Simulation summary

According to HSE, Fe interstitial near the Si(001) interface with Si4O5N2 (0.2 Å into the Si from interface 2, bonded to 1 N + 4 Si at charge +2, bonded to 1 N + 5 Si at charge -1) (remark: one site in one model) has a net spin polarization N↑ − N↓ in charge state +1 of 3 μ_B, a length of the shortest bond formed by the Fe atom, with H, charge state +1 of 1.742 Å, an intrinsic atomic orbital (IAO) partial charge of Fe in charge state +1 of 0.76 e and a maximum on-site spin moment from Hirshfeld partitioning, on Fe, charge state +1 of 2.73 μ_B. At the HSE level, an O vacancy with added H near the interface of amorphous La2O3 on amorphous SiO2 (0.3 Å into the amorphous SiO2 from interface 1) (remark: one site in one model; the passivant doesn't stay bonded at the defect; its depth differs with its charge) shows a net spin polarization N↑ − N↓ in charge state +3 of 0.00 μ_B, a length of the shortest bond formed by the H atom, with O, charge state +3 of 0.980 Å and an intrinsic atomic orbital (IAO) partial charge of H in charge state +3 of 0.39 e. At the HSE level, a Si vacancy with added H near the interface of Si3N4 on Si(001) (3.8 Å into the Si from interface 1) (remark: one site in one model; a broken-symmetry spin state) shows a net spin polarization N↑ − N↓ in charge state -1 of 0.00 μ_B, a length of the shortest bond formed by the H atom, with Si, charge state -1 of 1.493 Å, an intrinsic atomic orbital (IAO) partial charge of H in charge state -1 of -0.08 e and a maximum on-site spin moment from Hirshfeld partitioning, on Si, charge state -1 of -0.47 μ_B. At the HSE level, extra O atom at an interstitial site near the amorphous HfO2/amorphous In2O3 interface (2.4 Å into the amorphous HfO2 from interface 1, bonded to 1 Hf + 2 O at charge +2, bonded to 2 Hf + 2 In at charge -2) (remark: one site in one model; the defect moves or rebonds away from this site) shows a net spin polarization N↑ − N↓ in charge state +1 of 1 μ_B, a length of the shortest bond formed by the O atom, with Hf, charge state +1 of 2.020 Å, an intrinsic atomic orbital (IAO) partial charge of O in charge state +1 of -0.78 e and a maximum on-site spin moment from Hirshfeld partitioning, on O, charge state +1 of 0.49 μ_B. According to HSE, Ga-vacancy defect near the interface of a pseudomorphically strained Al0.25Ga0.75N epilayer on GaN(0001) (3.5 Å into the Al0.25Ga0.75N from interface 2, the N face, (000-1), of GaN against Al0.25Ga0.75N, at a site bonded to 4 N) (remark: one site in one model) has a net spin polarization N↑ − N↓ in charge state -2 of 1 μ_B, a minimum N–N distance across the vacancy (q = -2) of 3.50 Å and a maximum on-site spin moment from Hirshfeld partitioning, on N, charge state -2 of 0.74 μ_B. At the r2SCAN+rVV10 level, free-standing monolayer h-BN with a four-atom hole (one B and its three neighbours) (in a periodic sheet of 68 atoms) shows a net magnetic moment of 0.00 μ_B, a radius of the widest straight channel through the sheet (to the nuclei) of 2.34 Å, an out-of-plane buckling of 0.00 Å and a largest displacement of an atom as the defect relaxes of 0.27 Å. According to HSE, Zn on Hf's site near the interface of amorphous HfO2 on amorphous In3GaZn2O8 (1.7 Å into the amorphous HfO2 from interface 2, at a site bonded to 6 O) (remark: one site in one model) has a net spin polarization N↑ − N↓ in charge state -1 of 1 μ_B, a length of the shortest bond formed by the Zn atom, with O, charge state -1 of 2.003 Å, an intrinsic atomic orbital (IAO) partial charge of Zn in charge state -1 of 1.51 e and a maximum on-site spin moment from Hirshfeld partitioning, on O, charge state -1 of 0.69 μ_B. At the HSE level, extra F atom at an interstitial site near the amorphous HfO2/amorphous InGaZn4O7 interface (1.9 Å into the amorphous InGaZn4O7 from interface 1, bonded to 2 Zn at charge -1) (remark: one site in one model; the defect moves or rebonds away from this site) shows a net spin polarization N↑ − N↓ in charge state -1 of 0.00 μ_B, a length of the shortest bond formed by the F atom, with Zn, charge state -1 of 2.002 Å and an intrinsic atomic orbital (IAO) partial charge of F in charge state -1 of -0.76 e. At the HSE level, a near-interface Ge vacancy in SiO2/Si0.75Ge0.25(110) (Si0.75Ge0.25 pseudomorphic to Si) (6.5 Å into the Si0.75Ge0.25 from interface 2, at a site bonded to 1 Ge + 3 Si) (remark: one site in one model) shows a net spin polarization N↑ − N↓ in charge state 0 of 0.00 μ_B and a minimum Si-Ge distance across the vacancy (q = 0) of 2.93 Å. According to HSE, extra O atom at an interstitial site near the amorphous Al2O3/amorphous SiO2 interface (0.5 Å into the amorphous Al2O3 from interface 2, bonded to 1 O + 1 Si at charge +1, bonded to 1 Al + 1 Si at charge -2) (remark: one site in one model) has a net spin polarization N↑ − N↓ in charge state 0 of 0.00 μ_B, a nearest-neighbor distance of the O atom, to O, charge state 0 of 1.475 Å and an intrinsic atomic orbital (IAO) partial charge of O in charge state 0 of -0.45 e. According to HSE, a Si vacancy near the interface of SiO2 on the polar faces of 4H-SiC (model 3) (5.8 Å into the 4H-SiC from interface 1, the Si face, (0001), of 4H-SiC against SiO2, at a site bonded to 4 C) (remark: one site in one model; the defect moves or rebonds away from this site) has a net spin polarization N↑ − N↓ in charge state +1 of 1 μ_B, a minimum C–C distance across the vacancy (q = +1) of 1.54 Å and a maximum on-site spin moment from Hirshfeld partitioning, on C, charge state +1 of 0.48 μ_B. At the RPBE-D3(0) on r2SCAN+rVV10 geometries level, one Cl atom on free-standing graphene with a divacancy whose 4 rim atoms each carry one H (where it lands) shows a net magnetic moment of 1 μ_B. At the HSE level, S on N's site with added H near the interface of Si3N4 on the polar faces of GaN (3.9 Å into the GaN from interface 1, the Ga face, (0001), of GaN against Si3N4) (remark: one site in one model) shows a net spin polarization N↑ − N↓ in charge state +1 of 1 μ_B and a maximum on-site spin moment from Hirshfeld partitioning, on Ga, charge state +1 of 0.31 μ_B. According to HSE, the Ga vacancy-H complex in the near-interface region of Al2O3 on As-terminated (001) In0.5Ga0.5As (5.4 Å into the In0.5Ga0.5As from interface 1, the upper As-terminated (001) face of In0.5Ga0.5As against Al2O3) (remark: one site in one model) has a net spin polarization N↑ − N↓ in charge state -1 of 1 μ_B, a length of the shortest bond formed by the H atom, with As, charge state -1 of 1.521 Å, an intrinsic atomic orbital (IAO) partial charge of H in charge state -1 of 0.03 e and a maximum on-site spin moment from Hirshfeld partitioning, on As, charge state -1 of 0.50 μ_B. According to HSE, a Ga vacancy near the HfO2/GaN(0001) interface (4.2 Å into the GaN from interface 2, the N face, (000-1), of GaN against HfO2, at a site bonded to 4 N) (remark: one site in one model) has a net spin polarization N↑ − N↓ in charge state -2 of 1 μ_B, a minimum N–N distance across the vacancy (q = -2) of 3.40 Å and a maximum on-site spin moment from Hirshfeld partitioning, on N, charge state -2 of 0.76 μ_B. At the HSE level, C on Ga's site with added H near the interface of Al2O3 on GaN(0001) (3.3 Å into the GaN from interface 1, the Ga face, (0001), of GaN against Al2O3) (remark: one site in one model; the passivant doesn't stay bonded at the defect) shows a net spin polarization N↑ − N↓ in charge state +3 of 1 μ_B and a maximum on-site spin moment from Hirshfeld partitioning, on C, charge state +3 of 0.47 μ_B. At the HSE level, interstitial O near the interface of amorphous Hf0.5Zr0.5O2 on amorphous SiO2 (4.0 Å into the amorphous Hf0.5Zr0.5O2 from interface 1, bonded to 3 Hf + 1 O at charge +2, bonded to 1 Hf + 1 Si at charge -2) (remark: one site in one model; its depth differs with its charge) shows a net spin polarization N↑ − N↓ in charge state -2 of 0.00 μ_B, a length of the shortest bond formed by the O atom, with Si, charge state -2 of 1.579 Å and an intrinsic atomic orbital (IAO) partial charge of O in charge state -2 of -0.87 e. At the HSE level, an O vacancy with added N near the interface of Al2O3 on Al0.25Ga0.75N(0001) (0.8 Å into the amorphous Al2O3 from interface 1, the Ga face, (0001), of Al0.25Ga0.75N against Al2O3) (remark: one site in one model) shows a net spin polarization N↑ − N↓ in charge state 0 of 1 μ_B, a length of the shortest bond formed by the N atom, with Ga, charge state 0 of 1.846 Å, an intrinsic atomic orbital (IAO) partial charge of N in charge state 0 of -0.69 e and a maximum on-site spin moment from Hirshfeld partitioning, on N, charge state 0 of 0.73 μ_B. At the HSE level, Al_Si near the SiO2/Al0.25Ga0.75N heterointerface on the polar faces (2.4 Å into the amorphous SiO2 from interface 1, the metal face, (0001), of Al0.25Ga0.75N against SiO2, at a site bonded to 4 O) (remark: one site in one model) shows a net spin polarization N↑ − N↓ in charge state +1 of 0.00 μ_B, a length of the shortest bond formed by the Al atom, with O, charge state +1 of 1.670 Å and an intrinsic atomic orbital (IAO) partial charge of Al in charge state +1 of 1.43 e. According to HSE, a regular Si atom (as a self-trapping site) near the interface of amorphous SiO2 on amorphous InGaZnO4 (0.1 Å into the amorphous InGaZnO4 from interface 2, at a site bonded to 4 O) (remark: one site in one model) has a net spin polarization N↑ − N↓ in charge state 0 of 0.00 μ_B. At the HSE level, an O vacancy near the interfaces of Hf0.5Zr0.5O2 over SiO2 on Si(001) (2.7 Å into the amorphous Hf0.5Zr0.5O2 from interface 2, the first interface of SiO2 with Hf0.5Zr0.5O2, at a site bonded to 1 Hf + 2 Zr) (remark: one site in one model) shows a net spin polarization N↑ − N↓ in charge state +1 of 1 μ_B, a minimum Zr-Hf distance across the vacancy (q = +1) of 3.39 Å and a maximum on-site spin moment from Hirshfeld partitioning, on Zr, charge state +1 of 0.28 μ_B. According to HSE, interstitial Cu near the interface of SiO2 on Si(001) (model 2) (2.7 Å into the Si from interface 1, bonded to 1 O + 6 Si at charge +1, bonded to 1 O + 1 Si at charge -1) (remark: one site in one model) has a net spin polarization N↑ − N↓ in charge state +1 of 0.00 μ_B, a length of the shortest bond formed by the Cu atom, with Si, charge state +1 of 2.383 Å and an intrinsic atomic orbital (IAO) partial charge of Cu in charge state +1 of 0.77 e.